{"compound": "Y3AgAl3", "space_group": "C2/m", "method": "r²SCAN", "Y 4d projected DOS at the Fermi level (states/eV per Y atom)": 0.87, "Ag 4d projected DOS at the Fermi level (states/eV per Ag atom)": 0.072, "Al 3p projected DOS at the Fermi level (states/eV per Al atom)": 0.39}
{"compound": "Sc2AsS", "space_group": "P63/mmc", "method": "r²SCAN", "Sc 3d projected DOS at the Fermi level (states/eV per Sc atom)": 0.83, "As 4s projected DOS at the Fermi level (states/eV per As atom)": 0.002, "As 4p projected DOS at the Fermi level (states/eV per As atom)": 0.055, "S 3p projected DOS at the Fermi level (states/eV per S atom)": 0.046}